First-principles data

rutile TiO2 (space group P42/mnm), interstitial N by r2SCAN → Q_Bader(N), q = +3 0.53 e, Q_Bader(N), q = -1 -0.67 e, Q_Bader(N), q = -3 -1.27 e
orthorhombic GeSe, interstitial N (N_i) by r2SCAN+rVV10 → Q_Bader(N), q = +1 -1.29 e, Q_Bader(N), q = -1 -1.39 e, Q_Bader(N), q = -3 -1.59 e